Simulation summary

BEEF-vdW run on chromite (FeCr₂O₄) finished: spin moment of Fe = 3.19 μB, spin moment of Cr = 2.47 μB
BEEF-vdW run on 1T-vanadous chloride finished: volume = 23.2 Å³ per atom